First-principles data

compound  symmetry  system  method  result
La5In3O  Fmmm, No. 69  Pb_In defect (9-fold site), 1 of 12 replaced  LDA  average DOS within approximately ±0.4 eV of the Fermi level 1.043 states/eV per atom
L12 Pt3Al  -  -  vdW-DF3-opt2  average DOS within approximately ±0.4 eV of the Fermi level 0.605 states/eV per atom
Ti5Se4  I4/m  Ru substituting for Ti (7-fold site), 1 in 15  HSE06  average DOS within approximately ±0.4 eV of the Fermi level 0.461 states/eV per atom
β′-TiNi2Al  -  -  vdW-DF2  average DOS within approximately ±0.4 eV of the Fermi level 0.831 states/eV per atom
Y3Rh3In2  P6_3/mcm, No. 193  -  r2SCAN  average DOS within approximately ±0.4 eV of the Fermi level 0.610 states/eV per atom
Sr2NiPt5Ga8  Cm  middle pair  r2SCAN  average DOS within approximately ±0.4 eV of the Fermi level 0.415 states/eV per atom
Ta4CrFe3  P4/mmm, No. 123  neutral C_i defect, supercell of 32 atoms  PBEsol  average DOS within approximately ±0.4 eV of the Fermi level 0.824 states/eV per atom; spin polarisation of the electronic states near the Fermi level 24.02 %; net μ_spin per cell 6.219 Bohr magnetons; largest local magnetic moment (spin contribution) 1.160 Bohr magnetons
TiNbCAs  P-3m1  N substituting for C (next to 6 Nb), 1 in 8  r2SCAN  average DOS within approximately ±0.4 eV of the Fermi level 0.290 states/eV per atom